Within DFT-HSE06, the Ga–N complex (Ga$_{Al}$–N$_{O}$) in theta-Al$_{2}$O$_{3}$ (charge 0, spin 1/2, on the Al site with 4 O at a mean 1.77 Å and the O site with 3 Al at a mean 1.79 Å, about C1 symmetry, nucleus: Al with 3 O at 1.75 to 1.79 Å and 1 N at 1.82 Å, 1.82 Å from the atom with the most spin) (remark: the isotropic part lacks core polarization) is found to have an isotropic ²⁷Al hyperfine coupling a of -34.0 MHz and an axial ²⁷Al hyperfine coupling b (A∥ = a + 2b) of -0.82 MHz. Within DFT-HSE06, the B–Li complex (B$_{Mg}$–Li$_{Mg}$) in rock-salt MgO (charge -1, spin 1/2, about Cs symmetry, nucleus: O with 5 Mg at 1.96 to 2.05 Å, 2.75 Å from the atom with the most spin) is found to have an isotropic ¹⁷O hyperfine coupling a of -45.6 MHz, an axial ¹⁷O hyperfine coupling b (A∥ = a + 2b) of -4.72 MHz, a quadrupole coupling eQVzz/h of ¹⁷O of 1.60 MHz, a field-gradient asymmetry η of 0.13, a net spin on the atom (in its Voronoi cell) of 0.043 electrons and a net s spin on the atom (in its PAW sphere) of 0.005 electrons. An ordered monolayer of the carboxylic acid C7H5F9O2 (R-COOH → RCOO* + H*, R = 1H,1H,2H,2H-perfluorohexyl, H* on a surface anion) on bare m-WO$_{3}$(001) surface (Γ = 3.69 molecules nm⁻², 2/cell) was studied in BEEF-vdW on rev-vdW-DF2 geometries (remark: not checked against measurements; protons moved, so the layer isn't quite the equation's product), where its reaction energy per molecule (from the uncoated surface and the gas, negative if favourable) equals -1.41 eV. the oxidation of the Si-Si bond of SiH$_{2}$-Si by H$_{2}$O$_{2}$ with NH$_{3}$ in water, on an edge of a ten-atom silicon cage capped with H as on a (100) face (cluster model) (nonconcerted oxidation, 3 additional explicit H₂O, 1 M preformed etchant complex) was studied in LC-ωPBE-D3(BJ)/SMD//B3LYP-D4 (remark: this method missed its lab check; the change with temperature is unreliable), where its log10 of the Eyring rate per bond in s⁻¹ (80 °C, 1 mol/L of preassociated etchant) equals -5.0. isolated Au(ads) at step B (triangular microfacet) of Pt(111) was studied in transition-state theory on RPBE with PBEsol's prefactor (remark: the same calculation in r2SCAN+rVV10 missed its lab check on barriers; the program warned about an electronic state), where its rate per path of hopping on the terrace (25 °C) equals 8.6e+09 s⁻¹ and its rate per path of hopping on the terrace (100 °C) equals 2.4e+10 s⁻¹. Ga-substituted Pbca ZrO$_{2}$ (antipolar orthorhombic), Ga/(all cations) = 6.25%, compensating O vacancy site fraction = 1.56% (in-plane cell vectors of the polar phase's (001) plane scaled by -2% biaxial strain, own orientation of lowest energy, one special quasi-random Zr$_{30}$Ga$_{2}$O$_{63}$ cell) was studied in DFT-PBEsol (remark: not checked against measurements), where its shortest edge of the pseudocubic cell equals 4.940 Å, its middle edge of the pseudocubic cell equals 5.142 Å and its longest edge of the pseudocubic cell equals 5.236 Å. Within PBEsol on HSE06 geometries, a Pd dopant on a Zn site in wurtzite OZn (charge -1, spin 1/2, about Cs symmetry, nucleus: Zn with 4 O at 1.95 to 1.98 Å, 2.96 Å from the atom with the most spin, mean of 2 alike) is found to have a quadrupole coupling eQVzz/h of ⁶⁷Zn of -5.95 MHz and a net spin on the atom (in its Voronoi cell) of 0.014 electrons. Within HSE06 on r2SCAN geometries, an In atom (bonded to 6 O; to 5 O without the defect; 3.57 Å from the defect) at an O vacancy (charge 0; the missing O was bonded to 1 In and 2 Ga; nearest metals Ga at 1.6 Å, In at 1.9 Å, Ga at 2.4 Å, Zn at 2.8 Å and In at 3.6 Å) in amorphous phase of In-Ga-Zn-O with 1:2:1 cation stoichiometry (remark: such values missed their lab check, which had only other elements; a learned potential made the glass) is found to have a quadrupole coupling C_Q of ¹¹⁵In of 354 MHz. F-43m CdTe containing 9.0×10²⁰ cm⁻³ of Na_Cd defects (6.25% of Cd sites) (periodically arranged neutral impurities, cell dimensions from r2SCAN+rVV10 for the undoped crystal, no spin-orbit interaction) was studied in HSE06 on r2SCAN geometries (remark: not checked against measurements), where its Fermi level below the valence band edge (undoped host with as many holes in rigid bands) equals 0.206 eV and its density of states at the Fermi level (undoped host with as many holes in rigid bands) equals 6.9e+21 per eV per cm³. Within DD-r2SCAN, the C–vacancy complex (C$_{N}$–v$_{O}$) in sinoite (N$_{2}$OSi$_{2}$) (ground-state structure at each charge state q) (remark: not checked against measurements) is found to have a relaxation volume (charge +1, Fermi level at the valence band top) of 9.5 Å³, a relaxation volume (charge +1, Fermi level at the conduction band bottom) of 19.7 Å³, a slope of the formation energy with tensile biaxial strain in the (001) plane (charge +1, Fermi level at the valence band top) of -95 meV/% and a slope of the formation energy with tensile strain under uniaxial stress along [100] (charge +1, Fermi level at the valence band top) of 62 meV/%. Ca adatom on free-standing 1L 1H-MoTe$_{2}$ with one top-face Te atom exchanged for O was studied in HSE06+rVV10 on r2SCAN+rVV10 geometries (remark: the same calculation in r2SCAN+rVV10 missed its lab check), where its binding energy (at its deepest site, against the free atom, positive if bound) equals 3.19 eV, its energy relative to the free atom (at the transition state for passing through) equals 0.16 eV, its energy relative to an adatom on the pristine sheet (at its deepest site) equals -1.80 eV and its energy relative to an adatom on the pristine sheet (at the transition state for passing through) equals 1.55 eV. Within binary-encounter-Bethe (BEB) theory on G0W0 levels//ωB97X-D3(BJ), gaseous GaH3(CO) (name: carbonyltrihydridogallium) (remark: this method missed its lab check) is found to have a peak total electron-impact ionization cross section of 7.25 Å².